Calculated properties

compound; functional; remark; result
the gas-phase ligand exchange Ru(C2H5)Cp(CO)2 + AlCl3 → Ru(C2H5)Cl(CO)2 + AlCpCl2; PBE0-D3(BJ)//ωB97X-D3(BJ); not checked against measurements; reaction enthalpy ΔH_r (298 K) 140.5 kJ/mol
homogeneous gas-phase protolytic reaction between TiCl₄ and HCOOH producing Ti(HCOO)Cl₃ and HCl; PW6B95-D3(BJ)//ωB97X-D3(BJ); the same calculation in ωB97M-V missed its lab check on transition metals' reaction enthalpies; reaction enthalpy ΔH_r (298 K) 22.2 kJ/mol
gas-phase reaction Al(N(CH3)2)2(EtCp) → Al(N(CH3)2)2 + EtCp; RPBE//PBE0-D3(BJ); not checked against measurements; heat of reaction, ΔH, at 298 K 218.0 kJ/mol
gas-phase reaction GeMe3(iBu) → GeHMe3 + Me2C=CH2; PBE0-D3(BJ); not checked against measurements; "ΔrH(298 K) 102.5 kJ/mol; ΔrS(298 K, 1 bar) 161 J/(mol K)"
gas-phase reaction SiMe(NMe2)3 + H2O → Si(NMe2)3(OH) + CH4; ωB97M-V//PBE0-D3(BJ); -; "ΔrH(298 K) -115.1 kJ/mol; Δ_rG (298 K, 1 bar) -113 kJ/mol; Δ_rG (500 K, 1 bar) -112 kJ/mol; Δ_rG (700 K, 1 bar) -111 kJ/mol"
gas-phase reaction Si(CH3)3(OC(CH3)(CHC(CH3)(O))) → Si(CH3)3(OC(CH3)(CHCO)) + CH3; ωB97M-V//PBE0-D3(BJ); -; heat of reaction, ΔH, at 298 K 353.8 kJ/mol
the gas-phase reaction RhCl(PF3)2 → RhCl(PF3) + PF3; RPBE//PBE0-D3(BJ); "not checked against measurements; spin-orbit coupling is treated only roughly; a ground state's spin is unsure"; heat of reaction, ΔH, at 298 K 182.3 kJ/mol
gas-phase reaction PH2(NHMe) → PH + MeNH2; ωB97M-V//PBE0-D3(BJ); not checked against measurements; "ΔrH(298 K) 218.6 kJ/mol; Δ_rG (298 K, 1 bar) 176 kJ/mol; Δ_rG (500 K, 1 bar) 147 kJ/mol; Δ_rG (700 K, 1 bar) 118 kJ/mol"